First-principles data

| formula | space group | method | field gradient Vzz (Fr) [×10²¹ V/m²] | field gradient's asymmetry (Fr) | field gradient Vzz (Nb) [×10²¹ V/m²] | field gradient's asymmetry (Nb) | quadrupole coupling size (Nb) [MHz] | highest NQR line (Nb) [MHz] |
|---|---|---|---|---|---|---|---|---|
| FrNb(PO₄)₂ | C2/m | r²SCAN | 8.72 | 0.33 | 2.78 | 0.67 | 21.5 | 3.45 |